First-principles data

Compound & Space group & Theory & ρ(300 K) [μΩ·cm] \\
\hline
ThPtP & P-6m2 & DFT (PBEsol) & 73 \\